First-principles data

Q: What does HSE06 on r2SCAN geometries give for an O atom (bonded to 3 In and 1 Zn; 3.40 Å from the defect) at an O vacancy holding two H (charge 0; as two H on metals; the missing O was bonded to 2 In and 1 Zn; nearest metals In at 2.0 Å, In at 2.1 Å, Zn at 2.2 Å, Ga at 2.9 Å and Zn at 3.3 Å) in a-InGaZnO4 (cooling rate 3 K/ps) (remark: such values missed their lab check; a learned potential made the glass)?
A: The quadrupole coupling C_Q of ¹⁷O is -2.64 MHz.

Q: What does DFT (r2SCAN) give for an O atom (bonded to 2 In and 1 Ga; 3.95 Å from the defect) at an O vacancy holding one H (charge +1; as H on metal; the missing O was bonded to 2 In and 1 Ga; nearest metals In at 1.8 Å, In at 2.0 Å, Ga at 2.8 Å, In at 3.6 Å and Ga at 3.7 Å) in non-crystalline In-Ga oxide of metal composition In:Ga = 1:1 (remark: such values missed their lab check; a learned potential made the glass; includes a lasting rearrangement of the glass)?
A: The quadrupole coupling C_Q of ¹⁷O is 5.77 MHz and the field-gradient asymmetry η is 0.27.

Task: estimate the DFT (r2SCAN) result for an O atom (bonded to 2 In and 1 Zn; 3.11 Å from the defect) at interstitial H (charge -1; as a hydroxyl; nearest metals Ga at 2.4 Å, Zn at 2.7 Å, Ga at 2.8 Å, Zn at 2.8 Å and Zn at 3.0 Å) in a-InGaZnO (In:Ga:Zn = 3:1:1) (remark: such values missed their lab check; a learned potential made the glass; it may ionize in a larger cell; metals trap two of the electrons, and in HSE06 such forms are almost never as stable as charge +1; includes a lasting rearrangement of the glass).
Answer: quadrupole coupling C_Q of ¹⁷O 4.79 MHz and field-gradient asymmetry η 0.35

Task: estimate the DFT (r2SCAN) result for an O atom (bonded to 2 Ga and 1 Zn at 1.82 to 2.00 Å) (the higher in coupling of 2 such) in a-InGaZnO (In:Ga:Zn = 1:3:2) (non-defective cell, melt-quench realization 7) (remark: such values missed their lab check; a learned potential made the glass).
Answer: quadrupole coupling C_Q of ¹⁷O 5.66 MHz and field-gradient asymmetry η 0.39

Q: What does r2SCAN with semicore states give for an O atom (bonded to 4 Ga at 1.87 to 2.09 Å) in non-crystalline In-Ga oxide of metal composition In:Ga = 1:5 (non-defective cell, melt-quench realization 2) (remark: such values missed their lab check; a learned potential made the glass)?
A: The quadrupole coupling C_Q of ¹⁷O is 2.36 MHz.

Task: estimate the DFT (r2SCAN) result for an O atom (bonded to 2 In and 2 Zn; 3.95 Å from the defect) at an O vacancy (charge 0; the missing O was bonded to 2 In and 1 Ga; nearest metals Ga at 1.6 Å, In at 1.9 Å, In at 2.6 Å, Zn at 2.7 Å and Zn at 2.9 Å) in a-InGaZnO (In:Ga:Zn = 2:1:1) (remark: such values missed their lab check; a learned potential made the glass).
Answer: quadrupole coupling C_Q of ¹⁷O -3.63 MHz and field-gradient asymmetry η 0.84

Q: What does LAK on r2SCAN geometries give for an O atom (bonded to 2 In and 1 Ga; 2.82 Å from the defect) at an O vacancy holding two H (charge +2; as one H on metal and a hydroxyl; the missing O was bonded to 4 In; nearest metals In at 2.0 Å, In at 2.2 Å, In at 2.3 Å, In at 2.5 Å and Ga at 3.5 Å) in a-InGaZnO (In:Ga:Zn = 3:1:2) (remark: such values missed their lab check; a learned potential made the glass; includes a lasting rearrangement of the glass; the sign means little, as η is near 1)?
A: The quadrupole coupling C_Q of ¹⁷O is 3.47 MHz.

Task: estimate the DFT (r2SCAN) result for an O atom (bonded to 1 Ga and 3 Zn; 3.22 Å from the defect) at interstitial H (charge +1; as a hydroxyl; nearest metals Zn at 2.4 Å, Zn at 2.5 Å, Zn at 2.5 Å, Zn at 2.6 Å and Zn at 2.6 Å) in non-crystalline Ga-Zn oxide of metal composition Ga:Zn = 1:5 (remark: such values missed their lab check; a learned potential made the glass; the sign means little, as η is near 1).
Answer: quadrupole coupling C_Q of ¹⁷O -2.02 MHz and field-gradient asymmetry η 0.96

Task: estimate the LAK on r2SCAN geometries result for an O atom (bonded to 3 In; 3.66 Å from the defect) at an O vacancy holding one H (charge +1; as H on metal; the missing O was bonded to 3 In; nearest metals In at 2.2 Å, In at 2.2 Å, In at 2.3 Å, In at 3.8 Å and In at 3.8 Å) in In2O3 in the amorphous phase (remark: such values missed their lab check; a learned potential made the glass).
Answer: quadrupole coupling C_Q of ¹⁷O 4.06 MHz

Q: What does HSE06 on r2SCAN geometries give for an O atom (bonded to 3 Ga; 3.00 Å from the defect) at an O vacancy holding one H (charge +1; as H on metal; the missing O was bonded to 1 In and 2 Ga; nearest metals Ga at 1.7 Å, In at 2.2 Å, Ga at 2.4 Å, Ga at 2.7 Å and Ga at 3.5 Å) in non-crystalline In-Ga oxide of metal composition In:Ga = 3:1 (remark: such values missed their lab check; a learned potential made the glass)?
A: The quadrupole coupling C_Q of ¹⁷O is 7.33 MHz.

Q: What does HSE06 on r2SCAN geometries give for an O atom (bonded to 1 Ga and 2 Zn at 1.85 to 1.93 Å) in a-InGaZnO (In:Ga:Zn = 1:1:2) (non-defective cell, melt-quench realization 1) (remark: such values missed their lab check; a learned potential made the glass)?
A: The quadrupole coupling C_Q of ¹⁷O is 4.41 MHz.

Q: What does DFT (r2SCAN) give for an O atom (bonded to 3 Ga; 2.77 Å from the defect) at an O vacancy holding two H (charge +2; as one H on metal and a hydroxyl; the missing O was bonded to 3 Ga; nearest metals Ga at 1.8 Å, Ga at 1.8 Å, Ga at 2.6 Å, Ga at 3.1 Å and Ga at 3.5 Å) in amorphous Ga2O3 (remark: such values missed their lab check; a learned potential made the glass)?
A: The quadrupole coupling C_Q of ¹⁷O is 6.46 MHz and the field-gradient asymmetry η is 0.49.

Task: estimate the HSE06 on r2SCAN geometries result for an O atom (neighbours Ga at 1.90 Å (which has 3 O), Zn at 1.94 Å (4 O), In at 2.13 Å (5 O); 1.94 Å from the defect) at an O vacancy (charge 0; the missing O was bonded to 2 In, 1 Ga and 1 Zn; nearest metals Ga at 1.6 Å, In at 1.7 Å, Zn at 2.1 Å, In at 2.5 Å and In at 3.5 Å) in a-InGaZnO (In:Ga:Zn = 2:3:1) (remark: such values missed their lab check; a learned potential made the glass).
Answer: quadrupole coupling C_Q of ¹⁷O 4.63 MHz and field-gradient asymmetry η 0.64

Task: estimate the DFT (r2SCAN) result for an O atom (bonded to 2 In and 1 Zn; 2.77 Å from the defect) at an O vacancy holding two H (charge +2; as one H on metal and a hydroxyl; the missing O was bonded to 4 In; nearest metals In at 2.0 Å, In at 2.1 Å, In at 2.4 Å, In at 2.6 Å and In at 3.5 Å) in amorphous In-Zn oxide (In:Zn = 1:1) (remark: such values missed their lab check; a learned potential made the glass).
Answer: quadrupole coupling C_Q of ¹⁷O 4.77 MHz and field-gradient asymmetry η 0.39

Q: What does DFT (r2SCAN) give for an O atom (bonded to 2 In and 2 Zn; 3.38 Å from the defect) at an O vacancy holding one H (charge -1; as H on metal; the missing O was bonded to 1 In, 1 Ga and 2 Zn; nearest metals In at 1.4 Å, In at 2.1 Å, In at 2.1 Å, Zn at 3.0 Å and Ga at 3.4 Å) in amorphous In-Ga-Zn oxide (In:Ga:Zn = 4:2:3) (remark: such values missed their lab check; a learned potential made the glass; metals trap two of the electrons, and in HSE06 such forms are almost never as stable as charge +1)?
A: The quadrupole coupling C_Q of ¹⁷O is -1.89 MHz and the field-gradient asymmetry η is 0.81.

Q: What does DFT (r2SCAN) give for an O atom (bonded to 2 In and 2 Zn; 3.08 Å from the defect) at interstitial H (charge -1; as H on metal; nearest metals Zn at 1.6 Å, Zn at 2.0 Å, Zn at 2.5 Å, Zn at 2.7 Å and Zn at 3.1 Å) in a-InGaZnO (In:Ga:Zn = 1:1:4) (remark: such values missed their lab check; a learned potential made the glass; usually not the lowest form at this charge)?
A: The quadrupole coupling C_Q of ¹⁷O is -3.34 MHz and the field-gradient asymmetry η is 0.76.

Q: What does DFT (r2SCAN) give for an O atom (bonded to 1 In and 3 Zn at 1.95 to 2.27 Å) (the lower in coupling of 2 such) in amorphous In-Zn oxide (In:Zn = 1:2) (defect-free, quenched sample 2) (remark: such values missed their lab check; a learned potential made the glass)?
A: The quadrupole coupling C_Q of ¹⁷O is -2.37 MHz and the field-gradient asymmetry η is 0.78.

Task: estimate the DFT (r2SCAN) result for an O atom (bonded to 2 Ga and 1 Zn at 1.83 to 1.99 Å) (the lower in coupling of 2 such) in amorphous Ga-Zn oxide (Ga:Zn = 5:1) (defect-free, quenched sample 2) (remark: such values missed their lab check; a learned potential made the glass).
Answer: quadrupole coupling C_Q of ¹⁷O 4.31 MHz and field-gradient asymmetry η 0.82

Q: What does r2SCAN with semicore states give for an O atom (bonded to 4 Zn at 1.92 to 2.03 Å) in a-InGaZnO (In:Ga:Zn = 1:3:6) (non-defective cell, melt-quench realization 2) (remark: such values missed their lab check; a learned potential made the glass)?
A: The quadrupole coupling C_Q of ¹⁷O is 1.62 MHz.

Q: What does HSE06 on r2SCAN geometries give for an O atom (neighbours Zn at 2.01 Å (which has 4 O), Zn at 2.02 Å (4 O), In at 2.07 Å (4 O), Zn at 2.13 Å (5 O); 2.55 Å from the defect) at an O vacancy (charge 0; the missing O was bonded to 3 In and 2 Zn; nearest metals In at 1.5 Å, Zn at 2.2 Å, Zn at 2.3 Å, In at 2.6 Å and In at 2.6 Å) in non-crystalline In-Zn oxide of metal composition In:Zn = 1:5 (remark: such values missed their lab check; a learned potential made the glass; the sign means little, as η is near 1)?
A: The quadrupole coupling C_Q of ¹⁷O is -2.69 MHz and the field-gradient asymmetry η is 0.91.

Task: estimate the DFT (r2SCAN) result for an O atom (bonded to 2 In and 1 Zn; 2.40 Å from the defect) at interstitial H (charge -1; as H on metal; nearest metals In at 1.9 Å, In at 2.2 Å, In at 2.5 Å, In at 2.6 Å and Zn at 3.2 Å) in a-InGaZnO (In:Ga:Zn = 4:1:1) (remark: such values missed their lab check; a learned potential made the glass; usually not the lowest form at this charge; includes a lasting rearrangement of the glass).
Answer: quadrupole coupling C_Q of ¹⁷O 3.84 MHz and field-gradient asymmetry η 0.21

Q: What does LAK on r2SCAN geometries give for an O atom (bonded to 3 In and 1 Zn; 2.96 Å from the defect) at an O vacancy holding one H (charge +1; as H on metal; the missing O was bonded to 2 In and 2 Zn; nearest metals In at 2.1 Å, In at 2.3 Å, Zn at 2.5 Å, Zn at 3.1 Å and In at 3.7 Å) in a-InGaZnO (In:Ga:Zn = 2:1:2) (remark: such values missed their lab check; a learned potential made the glass)?
A: The quadrupole coupling C_Q of ¹⁷O is -3.15 MHz.

Task: estimate the DFT (r2SCAN) result for an O atom (bonded to 1 Ga and 3 Zn; 2.92 Å from the defect) at an O vacancy holding one H (charge -1; as H on metal; the missing O was bonded to 1 Ga and 3 Zn; nearest metals Ga at 1.5 Å, Zn at 1.7 Å, Zn at 1.8 Å, Zn at 2.0 Å and Ga at 3.3 Å) in non-crystalline Ga-Zn oxide of metal composition Ga:Zn = 1:1 (remark: such values missed their lab check; a learned potential made the glass; metals trap two of the electrons, and in HSE06 such forms are almost never as stable as charge +1).
Answer: quadrupole coupling C_Q of ¹⁷O 2.20 MHz and field-gradient asymmetry η 0.34